Computed values

rutile-structured SnO2(110) after surface fluorination to 9.3 F/nm², reaction Sn* + 4 F* + NH3(g) → Sn vacancy + SnF4(NH3)(g) at a top Sn atom (originally bonded to 5 O and 1 F), 1.29 nm² surface cell | rev-vdW-DF2//r²SCAN+rVV10 (remark: not checked against measurements; sensitive to the slab's thickness) | net reaction energy per atom removed 3.48 eV
reaction MoH2Cp2* → MoH2(Cp)* + (Cp)* on Mo(110) precovered with 4.6 NH per nm², surface cell area 1.75 nm² | harmonic transition-state theory on optB88-vdW//rev-vdW-DF2 (remark: the same calculation in rev-vdW-DF2 missed its lab check on clean surfaces' barriers; an adsorbate's ring lies on the surface, and has nearly left its metal; may be too fast, as any rise to the separated fragments isn't counted) | log₁₀ of the forward rate constant kf (s⁻¹) at 200 °C 9.2 | log₁₀ of the forward rate constant kf (s⁻¹) at 300 °C 9.9 | log₁₀ of the forward rate constant kf (s⁻¹) at 400 °C 10.4
Cl-terminated Si0.5Ge0.5(100)-(2×1) (one Cl per dimer atom), surface Si atom (bonded to Si and 2 Ge, and to N of the adsorbate; 1.9 Å below the adsorbate-free surface's top heavy atom) beside reacted Hf(NMe2)4 (turned into C8H24ClHfN4 (with Cl from the slab, on Si)), adsorbed at an areal density of 0.82/nm² | r²SCAN on r²SCAN+rVV10 geometries (remark: one random arrangement of the alloy; other products may be lower; less sure, as electrons probably drifted into a level that the hole pulls down) | Si Bader charge (core-hole state, incl. hole charge) 0.09 e
amorphous In-Ga-Zn oxide (In:Ga:Zn = 1:2:1), O atom (bonded to 1 In, 1 Ga and 1 Zn at 1.88 to 2.14 Å), defect-free, quenched sample 6 | DFT-r2SCAN (remark: such values missed their lab check; a learned potential made the glass) | electric quadrupole coupling constant C_Q of the O-17 nucleus 2.03 MHz | electric field gradient asymmetry parameter 0.87
gaseous InCl2(hfac), name: dichloro(hexafluoroacetylacetonato)indium | binary-encounter-Bethe (BEB) theory on Hartree-Fock orbitals with an ωB97M-V threshold (remark: not checked against measurements) | electron-impact TICS at 100 eV 23.0 Å² | electron-impact TICS at 200 eV 20.4 Å² | electron-impact TICS at 500 eV 13.1 Å² | electron-impact TICS at 1000 eV 8.29 Å²
N/Ge(100), coverage 6.3 N nm⁻², adsorbed on the clean p(2×2) buckled-dimer reconstruction, 1.28 nm² surface cell | HSE06//r²SCAN+rVV10 (remark: a rebuilt layer, which a real surface needn't reach; r2SCAN+rVV10 missed its lab check on level shifts) | vacuum-level shift ΔE_vac from the unmodified surface, with the slab-interior potential as reference 0.08 eV
amorphous SiO2 bearing 4.1 OH groups per square nanometer, C atom (in a molecule with no bond to the surface; bonded to 3 H and C; one of 3 alike) of intact adsorbed tBuNH2, adsorbed at an areal density of 0.69/nm² | PBEsol ΔSCF on r²SCAN+rVV10 geometries (remark: its lab check passed, but had no case like this; one small patch, and a learned potential made the glass; the surface is metastable, as it has a lower form; at best metastable, as a reacted form is lower) | BE(C 1s) relative to E_vac of the surface prior to adsorption (single-line experimental calibration) 290.01 eV
initially bare Si(111), with adatoms and rest atoms (2×2), after adsorbing 15.6 Br per nm², removal of one surface atom as SiBr2(g), 1.53 nm² cell | RPBE//r²SCAN+rVV10 (remark: not checked against measurements; a rebuilt layer, which a real surface needn't reach; an upper bound) | E_removal (easiest site found, any ligands from the surface) 0.94 eV
h-BN (space group P63/mmc), H_i-V_B, experimental lattice constants, q = -2 | DFT-r2SCAN (remark: such values missed their lab check) | initial-state N 1s core-level binding energy shift relative to the pristine crystal for an atom 1.3 Å from the defect center -2.59 eV | initial-state N 1s core-level binding energy shift relative to the pristine crystal for an atom 1.5 Å from the defect center -4.20 eV | initial-state N 1s core-level binding energy shift relative to the pristine crystal for an atom 2.1 Å from the defect center -2.99 eV | initial-state N 1s core-level binding energy shift relative to the pristine crystal for an atom 2.7 Å from the defect center -1.88 eV | initial-state N 1s core-level binding energy shift relative to the pristine crystal for an atom 2.8 Å from the defect center -1.55 eV | initial-state N 1s core-level binding energy shift relative to the pristine crystal for an atom 3.0 Å from the defect center -2.25 eV
wurtzite AlN (space group P63mc), Sc_Al-Li_Al, charge -2, atom: Sc with 5 N at 1.96 to 2.85 Å, part of the defect | HSE06 ΔSCF on r²SCAN geometries (remark: such values missed their lab check, which had only other elements) | Sc 2p XPS chemical shift vs. Sc on the Al site (q = 0) -1.29 eV
baddeleyite (ZrO2), N_O-C_O, charge 0, spin 1/2, on the O site with 4 Zr at a mean 2.21 Å and the O site with 3 Zr at a mean 2.09 Å, about C1 symmetry, nucleus: O with 3 Zr at 2.06 to 2.14 Å, 4.95 Å from the atom with the most spin | DFT-HSE06 (remark: this charge is never the stable one) | PAW-sphere p spin population of the atom 0.007 electrons
theta-Al2O3 (space group C2/m), Si_Al-Si_Al, charge +1, spin 1/2, on the Al site with 4 O at a mean 1.77 Å and the Al site with 4 O at a mean 1.77 Å, about Cs symmetry, nucleus: Al with 6 O at 1.85 to 1.99 Å, 3.28 Å from the atom with the most spin, mean of 2 alike | DFT-HSE06 (remark: this charge is never the stable one; the isotropic part lacks core polarization) | isotropic component of the aluminum-27 hyperfine interaction 29.7 MHz | axial part b of the aluminum-27 hyperfine interaction (A∥ = A_iso + 2b) 1.67 MHz
Si2N2O, lattice O atom given an initial recoil energy, sinoite, lattice axes ordered c < b < a, site with 2 bonds to Si, 200-atom cell, 0 K, primary knock-on directed roughly 3° off one of its bonds, towards the atom at its other end, 3° from the nearest bond direction, 84° from the c axis, line passing 0.1 Å from the Si atom 1.6 Å ahead, single MD trajectory, recoil energy 51.4 eV | HSE06 on r²SCAN geometries (remark: not checked against measurements; the pseudopotentials are a few % off in the closest collision) | maximum potential energy along the trajectory relative to the perfect crystal 41.50 eV
β-Si3N4(0001) with surface densities of 6.0 NH2/nm² and 6.0 NH/nm², etch step (*N)SiF3 + HCl(g) + H2O(g) → *NH + H2O(g) + SiClF3(g) (HCl breaking the last Si-N back bond, with H2O as the proton's relay; once the site has reacted with 2 HF; the site also has a dative bond), 1.50 nm² surface cell | r²SCAN+rVV10 (remark: not checked against measurements; other bonds change too; the reference surface relaxed to a lower form) | energy of the separated products relative to the separated reactants -0.01 eV
wurtzite ZnO (space group P63mc), Pt on Zn's site, net spin 2 μB at charge +2 and 1 μB at charge +1 | HISS (remark: the spin is unsure; such values missed their lab check) | Franck–Condon shift dFC in charge state +2, from the geometry of charge state +1 0.94 eV | S (q = +2, from the q = +1 geometry) 50 | ħΩ (charge +2, +2/+1 configuration coordinate) 15 meV | Franck–Condon shift dFC in charge state +1, from the geometry of charge state +2 1.11 eV | S (q = +1, from the q = +2 geometry) 47 | ħΩ (charge +1, +2/+1 configuration coordinate) 20 meV
amorphous In-Ga-Zn oxide (In:Ga:Zn = 5:1:3), Ga atom (neighbours O at 1.81, 1.82 and 1.85 Å; H at 1.65 Å; nearest metal Zn at 3.07 Å; 1.65 Å from the defect) at an O vacancy holding one H (charge +1; as H on metal; the missing O was bonded to 1 In, 1 Ga and 1 Zn; nearest metals Ga at 1.7 Å, Zn at 1.8 Å, In at 2.3 Å, Zn at 3.4 Å and In at 3.5 Å) | DFT-r2SCAN (remark: not checked against measurements; a learned potential made the glass; without the cell's charged background, about 0.2 eV higher per unit of positive charge; with the core hole its sign may differ) | Ga 1s binding energy shift without final-state effects, relative to the Ga average in the defect-free film 0.43 eV | Ga 1s binding energy shift without final-state effects, relative to the same atom in the absence of the defect 0.85 eV
gaseous TeHPh, name: hydrido(phenyl)tellurium | binary-encounter-Bethe (BEB) theory on G0W0 levels//ωB97X-D3(BJ) (remark: not checked against measurements) | electron ionization (EI) cross-section peak energy 64 eV
zinc-blende InP (space group F-43m), C on P's site next to Sn on In's site, charge 0, atom: Sn with 1 C at 2.18 Å and 3 P at 2.57 Å, part of the defect | DFT-r2SCAN | ground-state partial charge on tin from Bader analysis 1.15 e
reaction CH3CH2OH* → CH3CH2O* + H* on Ru(0001) precovered with 2.9 TMM per nm², 1.02 nm² cell, tmm: trimethylenemethane | RPBE//rev-vdW-DF2 (remark: not checked against measurements) | ΔE_rxn (species adsorbed separately) 0.70 eV
C (space group Fd-3m), Sn_C-Mg_C, charge +1, spin 1/2, about Cs symmetry, nucleus: C with 3 C at 1.49 to 1.61 Å, 1 Mg at 1.85 Å and 1 Sn at 2.31 Å, 3.09 Å from the atom with the most spin | r²SCAN on HSE06 geometries (remark: in a test radical the isotropic part was over 25% off the all-electron value) | ¹³C Fermi contact term a -10.2 MHz | b(¹³C) (where A∥ = a + 2b) -1.51 MHz
tungsten carbide WC (space group P-6m2), WC-type, (0001)[1-100] shear under a constant hydrostatic pressure of 8 GPa, other stress components relaxed, stress and strain relative to the hydrostatic state | DFT-r2SCAN | relative volume change at 1.4% shear strain 0.0 % | relative volume change at 3.5% shear strain 0.1 % | relative volume change at 7% shear strain 0.3 % | relative volume change at 10.5% shear strain 0.8 % | relative volume change at 12.2% shear strain 1.0 % | relative volume change at 14% shear strain 1.3 %
baddeleyite-type HfO2, N_i-Ti_Hf, M_tot = 1 μ_B at q = 0, M_tot = 0 μ_B at q = -1 | DFT-r2SCAN (remark: one charge is never the lowest (negative U); such values missed their lab check) | emission linewidth at 0 K for electron capture by the 0 charge state 0.55 eV
CH3CHC adsorbed on Al-terminated Ni2Al3(10-11) | RPBE//rev-vdW-DF2 (remark: the same calculation in rev-vdW-DF2 missed its lab check) | ΔEf [CH4(g)/H2(g) reference] 3.03 eV
reaction SnCl2(g) + SiH2Cl2(g) → Sn(SiHCl2)Cl(g) + HCl(g) | transition-state theory with Eckart tunneling on ωB97M-V//ωB97X-D3(BJ) (remark: not checked against measurements) | log10(k∞/cm³ molecule⁻¹ s⁻¹) at 100 °C -34.5 | log10(k∞/cm³ molecule⁻¹ s⁻¹) at 200 °C -30.3 | log10(k∞/cm³ molecule⁻¹ s⁻¹) at 300 °C -27.5 | log10(k∞/cm³ molecule⁻¹ s⁻¹) at 400 °C -25.5